Calculated properties

crystal; symmetry; case; theory; remark; result
Ge1 O6 Zr2; Immm; -; revPBE; doubtful: it includes the strain energy of another functional's geometry; formation energy -2.34 eV/atom
magnesium zinc sulfide Mg6ZnS7; R-3m; -; MACE-MPA-0 (machine-learned potential); -; bulk modulus 72 GPa
B3 In3 N8 Sc2; Pm; -; PBEsol; -; hole mass (harmonic mean over directions) 0.586 m_e
O5 S1 Sn2; C2/m; in the Pb2SO5 lattice; r2SCAN; -; mean electron effective mass 0.59 m_e
C2 Si1 Zr1; P63mc; -; PBEsol; -; "lattice constant a 3.315 Å; lattice constant c 22.18 Å; density 4.510 g/cm³; mean distance to the nearest neighbour 1.963 Å"
ordered TlCl0.5I0.5; Amm2; (001)-plane biaxial strain: -0.8%; optB88-vdW; -; volume 36.2 Å³/atom
hafnium germanate; P-4m2; in the HfZrO4 lattice; GW (G0W0 from PBE); -; theoretical band gap 0.52 eV
S1 Se1 Zr1; -; atomically thin sheet; LDA; -; mean in-plane Young's modulus of the sheet 73.05 N/m